DFT results

Crystal & Space group & Case & Theory & Lowest ω$_{opt}$(Γ) (< 0 if imaginary) [cm-1] \\
\hline
TiGeC$_{2}$ & P6$_{3}$mc & -0.8% isotropic strain within the (0001) plane & DFT (LDA) & 73.61 \\
Al4As3Sb & Pmm2 & - & GFN1-xTB (tight binding) & -32.76 \\